First-principles data

| crystal | symmetry | functional | remark | magnetic moment [μB per atom] |
|---|---|---|---|---|
| Sn3SeS2 | Pnma | r²SCAN+rVV10 | - | 0.0 |
| triclinic NiSnGe2O7 | P1, No. 1 | r²SCAN+U | the magnetic order is undecided | 0.0 |
| triclinic Fe4WO9 | P-1, No. 2 | r²SCAN+U | - | 0.0 |
| tetragonal Zn2GeAs2I2 | P-4m2, No. 115 | r²SCAN+rVV10 | - | 0.0 |